First-principles data

compound; symmetry; system; method; remark; result
amorphous 3:1:2 indium-gallium-zinc oxide; -; 12 Ga atoms, undefected host, quenched structure no. 4; HSE06 on r2SCAN geometries; "such values missed their lab check; a learned potential made the glass"; "average absolute nuclear quadrupole coupling constant C_Q of ⁷¹Ga across all sites 17.0 MHz; mean abs(C_Q) of ⁷¹Ga (9 sites, Ga–O CN = 4) 16.0 MHz; mean abs(C_Q) of ⁷¹Ga (3 sites, Ga–O CN = 5) 20.0 MHz"
OH-terminated amorphous TiO₂ (4.1 OH nm⁻²); -; "reaction O-H* + Ru(EtCp)2 → O-Ru(EtCp)* + EtCpH (Ru(EtCp)2 = bis(ethylcyclopentadienyl)ruthenium) at a full inhibitor layer of aniline (bound by aniline + OH* → C6H6N* + H2O; 2.7 per nm²), less one molecule per cell,, 1.46 nm² periodic slab model"; r2SCAN+rVV10; "an unconfirmed saddle; one patch of a glass that a learned potential made"; "reacting H–C bond distance at the saddle point 1.50 angstrom; reacting Ru–O bond distance at the saddle point 2.16 angstrom; reacting O–H bond distance at the saddle point 1.15 angstrom; smallest of 5 reacting Ru–C interatomic distances at the saddle point 2.32 angstrom; transition-state Ru···C separation, maximum of 5 reacting pairs 3.91 angstrom"
ZnInGaO₄; R3m; Pt(Zn), ordered cell, q = +2, 2 unpaired spins, no phonon-electron scattering, isotropic average; PBEsol (partly with r2SCAN force constants) + T-matrix and Boltzmann transport; "the same calculation in r2SCAN missed its lab check on dopants that give free carriers; the defect's scattering is probably a little low; leaves out scattering by the defect's spin or reorientation; the real, disordered material conducts heat much less well"; "kL (300 K, defect conc. 1e17 cm⁻³) 23.2 W/(m K); phonon thermal conductivity at 300 K and a defect density of 1 × 10¹⁸ cm⁻³ 22.8 W/(m K); phonon contribution to the thermal conductivity at 300 K with 1 × 10¹⁹ defects per cm³ 20.7 W/(m K); κL at 300 K with 1 × 10²⁰ defects/cm³ 14.2 W/(m K); phonon thermal conductivity at 300 K and a defect density of 1 × 10²¹ cm⁻³ 6.13 W/(m K)"
CH₃CHNCH₃ adsorbed on NiAl(110) exposing both Al and Ni atoms; -; -; optB88-vdW//rev-vdW-DF2; the same calculation in rev-vdW-DF2 missed its lab check; "Ead (negative = bound) -1.04 eV; E_form (ref. CH₄(g), NH₃(g), H₂(g)) 2.37 eV"
polar orthorhombic (Pca21) HfO2; -; stress-free, uniform polarization reversal with oxygen crossing the cation planes, through Pbcm; r2SCAN+rVV10; -; "volume per cation at the transition state 32.26 Å^3; calculated band gap (at the transition state) 4.94 eV"
freestanding (001)-oriented ZrO₂ thin film 6 cation layers thick, cut from the ferroelectric orthorhombic Pca2_1 phase; -; polar axis: c, in-plane lattice: relaxed, areas: as cut, surfaces: bare, face labels: by as-cut polarization; r2SCAN+rVV10; "not checked against measurements; the film left that phase as it relaxed, and what it became depends on the search"; "mean bond distance from O to its 2 nearest-neighbor cations at the surface the polarization points toward 1.99 angstrom; mean Bader charge qB of μ_2-O at the surface on the positive side of the polarization -1.24 e; mean bond distance from O to its 4 nearest-neighbor cations at the surface the polarization points toward 2.23 angstrom; mean Bader charge qB of μ_4-O at the surface on the positive side of the polarization -1.38 e"
the aqueous cleavage of the Si-N bond of SiH-NH at a corner of the cage Si4(NH)6, whose other corners bear H (a cluster model of silicon nitride) by HF; -; 3 further explicit waters, etchant at 1 mol/L, associative path; ωB97M-V/C-PCM//B3LYP-D4; "this method missed its lab check; ωB97M-V's Si-N barriers are far below those from measured etch rates"; "Gibbs energy of activation at 25 °C taken as the largest increase from the reactants or any preceding minimum 29.0 kJ mol⁻¹; log10 of the pseudo-first-order Eyring rate constant per bond in s⁻¹ at 25 °C and 1 mol/L etchant 7.7"
Br⁻ production by DEA to gas-phase FeBr₂(CO)₄ with FeBr(CO)₄ as the neutral fragment; -; -; r2SCAN-D4//ωB97X-D3(BJ); not checked against measurements; reaction threshold energy from thermochemistry at 0 K -1.39 eV
gaseous InCl2(NiPr2)⁻; -; doublet, anion of: dichloro(diisopropylamido)indium; ωB97X-D3(BJ); -; "distance from central In to ligand Cl 2.461 angstrom; interatomic distance d(In-N) 2.095 angstrom; angle between two In–Cl bonds 108 degrees; smallest Cl–In–N bond angle 102 degrees; largest Cl–In–N bond angle 107 degrees"
GaAs; F4̄3m; interstitial sodium at a coherent (111) twin boundary, rotation-type twin, total supercell charge +1; r2SCAN (VASP); "not checked against measurements; uncertain by about 0.005 eV from the potential step across the fault"; minimum segregation energy over sites in the planar fault, for the side of the polar fault on which the defect has the lower energy, negative if bound to the fault -0.434 eV
Cl⁻ production by DEA to gas-phase BF₂Cl with BF₂ as the neutral fragment; -; -; r2SCAN-D4//ωB97X-D3(BJ); not checked against measurements; reaction threshold energy from thermochemistry at 0 K 1.55 eV
OH-terminated amorphous Al₂O₃ (7.2 OH nm⁻²); -; butanoic acid adsorbed, 1.11 nm² periodic slab model; ωB97M-V//r2SCAN+rVV10; "not checked against measurements; one patch of a glass that a learned potential made; the slab has a lower form"; molecular ΔE_ads (negative for binding) -1.49 eV